Co4Pd5Ni (P2/m) by EAM (force field) => lowest zone-centre optic mode frequency (negative when imaginary) 58.42 cm^-1
Sn2PtS6, sheet by DFT-PBEsol => lowest zone-centre optic mode frequency (negative when imaginary) 57.25 cm^-1
Ta$_2$NbS$_4$ (Pm) by PET-MAD-S 1.6 (machine-learned potential) => lowest zone-centre optic mode frequency (negative when imaginary) 76.47 cm^-1
MgAg$_3$ (Pmmn) by PET-MAD-S 1.6 (machine-learned potential) => lowest zone-centre optic mode frequency (negative when imaginary) 68.05 cm^-1
MgAgCl3 (R-3) by PET-OMAD-S (machine-learned potential) => lowest zone-centre optic mode frequency (negative when imaginary) 33.39 cm^-1
AgVF$_6$ (R$\bar{3}$) by PET-MAD-S 1.6+D3(BJ) (machine-learned potential) => lowest zone-centre optic mode frequency (negative when imaginary) 86.36 cm^-1
Sc$_4$CSb$_2$ (I4/mmm) by PET-OMat-S (machine-learned potential) => lowest zone-centre optic mode frequency (negative when imaginary) 85.54 cm^-1
CuGa2Te4 (P-42m) by DFT-PBEsol => lowest zone-centre optic mode frequency (negative when imaginary) 55.17 cm^-1, power reflection coefficient at 589 nm 32.69 %, refractive index n (λ = 589 nm) 3.411, absorption index k at 589 nm 0.901, refractive index n (λ = 193 nm) 1.460, absorption index k at 193 nm 2.265
C$_{12}$H$_9$NOS$_2$ (P2$_1$/c) by r2SCAN+D3(BJ) => lowest zone-centre optic mode frequency (negative when imaginary) 18.27 cm^-1
WNi4Al (F-43m) by DFT-r2SCAN (remark: doubtful) => lowest zone-centre optic mode frequency (negative when imaginary) -64.88 cm^-1
K$_2$CdTiO$_4$ (I$\bar{4}$) by DFT-PBEsol => lowest zone-centre optic mode frequency (negative when imaginary) 76.67 cm^-1, average ε$_∞$ 3.341, direction-averaged n(0) 1.828, optical anisotropy Δn (n$_e$ − n$_o$) -0.025
MnFe$_2$Co$_4$Ni$_2$ (P3m1) by PET-OMat-S (machine-learned potential) => lowest zone-centre optic mode frequency (negative when imaginary) 44.79 cm^-1
Sc$_4$Li$_3$Zn (P4/mmm) by MACE-MPA-0 (machine-learned potential) => lowest zone-centre optic mode frequency (negative when imaginary) 68.30 cm^-1
CaAgPb$_2$ (P4/nmm) by DFT-r2SCAN => lowest zone-centre optic mode frequency (negative when imaginary) 13.56 cm^-1
ordered InSnSb$_{0.25}$P$_{0.75}$ (P$\bar{4}$3m) by PET-OMAD-S (machine-learned potential) => lowest zone-centre optic mode frequency (negative when imaginary) -122.5 cm^-1
AlB2-type tantalum diboride (P6/mmm), +2.4% uniaxial strain along [11-20] by DFT-PBEsol => lowest zone-centre optic mode frequency (negative when imaginary) 380.7 cm^-1
Cs2TiI3Cl3 (Fmm2) by SevenNet-l3i5+D3(BJ) (machine-learned potential) => lowest zone-centre optic mode frequency (negative when imaginary) 14.80 cm^-1
AgSeO2F (P21/m) by SevenNet-0 (machine-learned potential) => lowest zone-centre optic mode frequency (negative when imaginary) -31.50 cm^-1
TaAlGe (I4mm) by PET-OMat-S (machine-learned potential) => lowest zone-centre optic mode frequency (negative when imaginary) 142.6 cm^-1
TiNi$_2$Al$_5$ (I4/mmm) by SG4 => lowest zone-centre optic mode frequency (negative when imaginary) 174.7 cm^-1
Fe$_3$GaZn$_2$ (P4/mmm) by DFT-PBEsol => lowest zone-centre optic mode frequency (negative when imaginary) 137.6 cm^-1
C$_4$H$_7$I$_2$NS$_2$ (Cc), at 5 GPa by rVV10 => lowest zone-centre optic mode frequency (negative when imaginary) 47.42 cm^-1
zinc metasilicate (Amm2) by SevenNet-0 (machine-learned potential) => lowest zone-centre optic mode frequency (negative when imaginary) 76.37 cm^-1
Sc$_2$Sn$_2$O$_7$ (Fd$\bar{3}$m) by SevenNet-l3i5 (machine-learned potential) => lowest zone-centre optic mode frequency (negative when imaginary) -81.07 cm^-1